tetragonal YPdGa5 (space group P4/mmm) by DFT (r2SCAN) -> E_f -0.5 eV per atom
monoclinic FeCoP4 (space group P2/m) by DFT (r2SCAN) -> E_f -0.5 eV per atom